Calculated properties

InGaZnO<sub>4</sub> quenched into the amorphous state at 3 K ps⁻¹, Zn atom (bonded to 5 O; 3.16 Å from the defect) at an O vacancy holding one H (charge +1; as H on metal; the missing O was bonded to 1 In, 1 Ga and 1 Zn; nearest metals In at 1.7 Å, Ga at 2.1 Å, Zn at 2.2 Å, Zn at 2.8 Å and Ga at 3.0 Å) by LAK on r2SCAN geometries (remark: such values missed their lab check; a learned potential made the glass) => quadrupole coupling C_Q of ⁶⁷Zn 22.3 MHz